Simulation summary

compound  symmetry  functional  result
AgBi2F12  P-1  r²SCAN+rVV10  Ag RMS displacement per axis at 0 K 0.042 angstrom; Bi RMS displacement per axis at 0 K 0.036 angstrom; F RMS displacement per axis at 0 K 0.072 angstrom
SrPdIn  Pnma  r²SCAN  Sr RMS displacement per axis at 0 K 0.045 angstrom; Pd RMS displacement per axis at 0 K 0.044 angstrom; In RMS displacement per axis at 0 K 0.041 angstrom
NaCrSe2  R-3m  r²SCAN  Na RMS displacement per axis at 0 K 0.071 angstrom; Cr RMS displacement per axis at 0 K 0.042 angstrom; Se RMS displacement per axis at 0 K 0.041 angstrom
CuMnVO4  Cmcm  r²SCAN+U  Cu RMS displacement per axis at 0 K 0.064 angstrom; Mn RMS displacement per axis at 0 K 0.045 angstrom; V RMS displacement per axis at 0 K 0.039 angstrom; O RMS displacement per axis at 0 K 0.060 angstrom